Calculated properties

Within DFT (r2SCAN), a (01$\bar{1}$2) slab of shandite-type Pd$_{3}$Tl$_{2}$S$_{2}$ (S termination above 2 Pd) is found to have a work function of 5.58 eV.
Within DFT (r2SCAN), the (010) surface of Ca2HfO4 (Pbam) (ending in O over Ca) is found to have an empty surface states below conduction bottom of 0.56 eV and a tensile surface stress averaged over directions of -1.1 N/m.
The (100) surface of NaPTeO5 (P-1) (ending in TeO2 over O, from the bulk band edges) was studied in hybrid DFT (HSE06), where its electron affinity equals 1.91 eV.
A missing barium atom (v$_\text{Ba}$) in post-aragonite BaCO$_{3}$ was studied in r2SCAN with HSE06 band edges, where its transition level above valence band (-1/-2) equals 1.70 eV and its transition level below conduction band (-1/-2) equals 4.77 eV.
Within hybrid DFT (HSE06), La on Al's site next to a vacancy of Al in alpha-Al2O3 (R-3c) (remark: La_Al–v_Al can rearrange into a lower defect) is found to have a net spin moment (charge -1) of 0 μB.
Pb$_{3}$SnTe$_{4}$ (Pm$\bar{3}$m) was studied in r2SCAN+rVV10, where its nearest neighbours (Pb–Te) equals 3.23 Å and its nearest neighbours (Sn–Te) equals 3.23 Å.
The (10-1) surface of titanite-type CaSi2O5 (C2/c) (ending in half a plane of SiO2 over O, from the bulk band edges) was studied in DFT (r2SCAN), where its ionization energy equals 7.02 eV.
A missing indium atom (v$_\text{In}$) in InSbS$_{3}$ (Pnma) was studied in r2SCAN+rVV10 with HSE06 band edges (remark: further charges may be stable), where its transition level above valence band (+3/+1) equals 0.62 eV, its transition level below conduction band (+3/+1) equals 1.51 eV, its transition level above valence band (+1/-3) equals 1.14 eV and its transition level below conduction band (+1/-3) equals 1.00 eV.